Calculated properties

rhombohedral silver [R-3m, rhombohedral] by r²SCAN -> ρλ product along the least favorable axis 9.19 ×10⁻¹⁶ Ω m²
tetragonal SrAg2BS4 [I-42m, tetragonal] by r²SCAN -> ρλ product along the least favorable axis 35.9 ×10⁻¹⁶ Ω m²
orthorhombic Y5RuIr2 [Pbam, orthorhombic] by r²SCAN -> ρλ product along the least favorable axis 34.8 ×10⁻¹⁶ Ω m²
orthorhombic Ni5Ir3 [Cmmm, orthorhombic] by r²SCAN -> ρλ product along the least favorable axis 7.76 ×10⁻¹⁶ Ω m², degree of transport spin polarisation -18 %
orthorhombic CaPtZn2Si [Imm2, orthorhombic] by r²SCAN -> ρλ product along the least favorable axis 13.3 ×10⁻¹⁶ Ω m²
orthorhombic CoPd5Cu6 [Immm, orthorhombic] by r²SCAN -> ρλ product along the least favorable axis 14.5 ×10⁻¹⁶ Ω m²
tetragonal Pd2ZnAl [P4/mmm, tetragonal] by r²SCAN -> ρλ product along the least favorable axis 8.61 ×10⁻¹⁶ Ω m²
tetragonal CaScSb [I4/mmm, tetragonal] by r2SCAN+rVV10 -> ρλ product along the least favorable axis 102 ×10⁻¹⁶ Ω m², degree of transport spin polarisation 38 %
HfZr2Co4As4 [Pm] by r²SCAN -> ρλ product along the least favorable axis 203 ×10⁻¹⁶ Ω m²
tetragonal CaZrPd2 [P4/mmm, tetragonal] by r²SCAN -> ρλ product along the least favorable axis 15.3 ×10⁻¹⁶ Ω m²
Y3ScSn2C [Immm] by r²SCAN -> ρλ product along the least favorable axis 302 ×10⁻¹⁶ Ω m²
rhombohedral Ba2Pt6SiB [R-3m, rhombohedral] by r²SCAN -> ρλ product along the least favorable axis 151 ×10⁻¹⁶ Ω m²